With PBEsol, we obtain for Li₃Ga₂ (space group R3̄m) an electronic DOS in a window of about ±0.2 eV centered on the Fermi energy of 0.180 states/eV per atom.
Calculations on FePt2Co (space group P4/mmm) with LDA yield an electronic DOS in a window of about ±0.2 eV centered on the Fermi energy of 0.816 states/eV per atom, a mean carrier speed at the Fermi energy of 3.757 10⁵ m/s, a spin polarization near the Fermi level of -44.06 % and a highest spin magnetic moment among all atomic sites of 2.963 μB.
Calculations on ilmenite TiFeO3 (space group R-3) with PBE yield an electronic DOS in a window of about ±0.2 eV centered on the Fermi energy of 0.396 states/eV per atom, a spin polarization near the Fermi level of -100 % and a highest spin magnetic moment among all atomic sites of 3.555 μB. Measurements on it find an ordered moment of 4 μB (for Fe, approximate, neutron diffraction).
Calculations on W₄N₃ (space group I4/mmm) with r2SCAN yield an electronic DOS in a window of about ±0.2 eV centered on the Fermi energy of 0.690 states/eV per atom.
Calculations on hcp Re (space group P6₃/mmc) (P = 5 GPa) with rSCAN yield an electronic DOS in a window of about ±0.2 eV centered on the Fermi energy of 0.798 states/eV per atom and a mean carrier speed at the Fermi energy of 5.787 10⁵ m/s.
With LDA, we obtain for Mo2SSe3 (space group P3m1) an electronic DOS in a window of about ±0.2 eV centered on the Fermi energy of 0.380 states/eV per atom.
With PBE, we obtain for CrReS6 (space group P4/m) an electronic DOS in a window of about ±0.2 eV centered on the Fermi energy of 0.452 states/eV per atom.
With PBE+D3(BJ), we obtain for TaPt₂S₄Se₂ (space group P3̄m1) an electronic DOS in a window of about ±0.2 eV centered on the Fermi energy of 0.330 states/eV per atom.
Calculations on TaP (space group P6̄m2) with PBE+SOC yield an electronic DOS in a window of about ±0.2 eV centered on the Fermi energy of 0.138 states/eV per atom.
With PBE, we obtain for Pd5CuSn2 (space group Pmm2) an electronic DOS in a window of about ±0.2 eV centered on the Fermi energy of 0.375 states/eV per atom.
Calculations on Cu₂Co₃Ni₃ (space group R3̄m) with PBE yield an electronic DOS in a window of about ±0.2 eV centered on the Fermi energy of 1.347 states/eV per atom, a spin polarization near the Fermi level of -75.97 % and a highest spin magnetic moment among all atomic sites of 1.932 μB.
With LDA, we obtain for LaYCuS₄ (space group I4mm) (P = 5 GPa) an electronic DOS in a window of about ±0.2 eV centered on the Fermi energy of 0.158 states/eV per atom.
Calculations on Heusler TiRu₂Al (space group Fm3̄m) with RPBE yield an electronic DOS in a window of about ±0.2 eV centered on the Fermi energy of 0.920 states/eV per atom, a mean carrier speed at the Fermi energy of 3.227 10⁵ m/s, a Hill shear modulus of 91.89 GPa, an E_VRH of 238.4 GPa, an elastic tensor component C11 of 315.8 GPa and an elastic tensor component C12 of 136.1 GPa.
With r2SCAN, we obtain for Co2C (space group Pnnm) an electronic DOS in a window of about ±0.2 eV centered on the Fermi energy of 0.892 states/eV per atom.
Calculations on NiAgSe₂S₂ (space group P2/m) with r2SCAN yield an electronic DOS in a window of about ±0.2 eV centered on the Fermi energy of 0.493 states/eV per atom.
Calculations on CdSnPAs (space group R3m) with PBEsol (remark: doubtful) yield an electronic DOS in a window of about ±0.2 eV centered on the Fermi energy of 0.092 states/eV per atom.
With PBE, we obtain for YSc (space group P6̄m2) (under uniaxial strain of +1.5% in the [0001] direction) an electronic DOS in a window of about ±0.2 eV centered on the Fermi energy of 1.974 states/eV per atom and a mean carrier speed at the Fermi energy of 2.480 10⁵ m/s.
Calculations on PdIn₃ (space group Immm) with PBEsol yield an electronic DOS in a window of about ±0.2 eV centered on the Fermi energy of 0.408 states/eV per atom.
Calculations on In₂SbF (space group P6̄m2) with r2SCAN+rVV10 (remark: doubtful) yield an electronic DOS in a window of about ±0.2 eV centered on the Fermi energy of 0.417 states/eV per atom.
Calculations on NbMoN₂ (space group P6₃/mmc) (lattice fixed to that of WMoN₂) with LDA yield an electronic DOS in a window of about ±0.2 eV centered on the Fermi energy of 0.313 states/eV per atom.
With rev-vdW-DF2, we obtain for TiMoTe₄ (space group P6̄m2) (+1.5% isotropic strain within the (0001) plane) an electronic DOS in a window of about ±0.2 eV centered on the Fermi energy of 0.304 states/eV per atom, a strain energy of 4.199 meV per atom and an average in-plane stress (σ_xx + σ_yy)/2 (tensile > 0) of 1.731 GPa.
Calculations on MoGeSi (space group I4mm) (-2% isotropic strain within the (001) plane) with PBEsol yield an electronic DOS in a window of about ±0.2 eV centered on the Fermi energy of 0.154 states/eV per atom, a mean carrier speed at the Fermi energy of 4.616 10⁵ m/s, a strain energy of 16.75 meV per atom and an average in-plane stress (σ_xx + σ_yy)/2 (tensile > 0) of -9.717 GPa.
With PBEsol, we obtain for NiSi2 (space group Fm-3m) (-3% uniaxial strain along [001], other dimensions held) an electronic DOS in a window of about ±0.2 eV centered on the Fermi energy of 0.291 states/eV per atom, a mean carrier speed at the Fermi energy of 6.341 10⁵ m/s, a strain energy of 7.575 meV per atom and a uniaxial stress (tension positive) of -6.660 GPa.
With PBE, we obtain for CuZr (space group Cm) (+2% isotropic strain within the (100) plane) an electronic DOS in a window of about ±0.2 eV centered on the Fermi energy of 1.049 states/eV per atom.